Simulation summary

* NO on the (0001) surface of cobalt: rev-vdW-DF2 shortest N-Co distance (adsorbate N, surface Co) 1.88 Å, N-O bond length of the adsorbed species 1.22 Å